Computed values

compound & case & functional & remark & stable charge with the Fermi level at the VBM of Si0.75Ge0.25 [e] & stable charge with the Fermi level at the CBM of Si0.75Ge0.25 [e] \\
\hline
interstitial H near the interface of nitrided SiO2 on Si0.75Ge0.25(110) strained to Si & depth of 5.1 Å in amorphous SiO$_2$ from interface 2, 1 O neighbor(s) in charge state +1, 1 Si neighbor(s) in charge state -1 & HSE & one site in one model; shallow levels aren't counted; its depth differs with its charge & 1 & -1 \\